At the HSE06-D3(BJ)//r2SCAN+rVV10 with a ωB97M-V cluster correction level, the etch step (*O)3SiF + HCl(g) → (*O)2SiClF + *OH (HCl breaking the Si-O back bond) on amorphous SiO$_{2}$ surface with 1.4 free OH/nm² (Si site, starting coordination 1 F (1.58 Å) + 3 O (1.62, 1.64, 1.66 Å), rupture of the 1.66 Å bond, lateral cell area 1.45 nm²) (remark: r2SCAN+rVV10 missed its lab check on barriers; one patch of a glass that a learned potential made; one site of one small amorphous model; the surface is metastable, as it has a lower form) shows an intrinsic activation barrier (referenced to the adsorbed reactants) of 0.94 eV, a ΔE$_{TS}$ vs. isolated reactants of 0.63 eV and a back-reaction barrier of 1.79 eV.

At the optB88-vdW//r2SCAN+rVV10 level, the reaction GeCl4 → GeCl3* + Cl* (opening one of the surface's Si-Si bonds) on dimerized Si(100)-(2×1) surface saturated with one Cl atom per dimer atom (supercell area of 1.18 nm²) (remark: r2SCAN+rVV10 missed its lab check on barriers; a higher saddle may lie on the way; its electronic state is in doubt; the saddle covers only part of the step) shows a ΔE‡ (from the adsorbed state) of 1.85 eV and a saddle-point energy relative to the isolated reactants of 1.45 eV.